{"formula": "hexagonal EuIn2As2", "sg": "P6_3/mmc", "xc": "HSEsol", "TD [K]": 260}